Computed values

[r2SCAN] GaHfNi2 in P63/mmc, #194: partial DOS of Ni 3d states at EF per eV and Ni atom = 0.37, partial DOS of Hf 5d states at EF per eV and Hf atom = 0.68, partial DOS of Ga 4s states at EF per eV and Ga atom = 0.022, partial DOS of Ga 4p states at EF per eV and Ga atom = 0.53
[r2SCAN+rVV10] AuAgKBr6 in P1, #1: m*h (6° off [011]) = 1.9 mₑ, m*h (11° off [110]) = 4.5 mₑ, m*h (10° off [1−11]) = 37 mₑ